{"formula": "Co", "sg": "P63/mmc", "case": "cleavage through a sheet of interstitial B in the (0001) plane, 4.78 B per nm² or 1 per 4 primitive cells of the plane, neutral cell, cut between atomic planes 1.98 Å apart", "xc": "GGA-PBEsol", "remark": "not checked against measurements", "W_sep(with B) − W_sep(pure) per B atom for rigid cleavage [eV]": 0.29, "theoretical cohesive strength for rigid-block separation [GPa]": 37.9, "change in peak cohesive stress (σ_max − σ_max,pure)/σ_max,pure [%]": 4.5}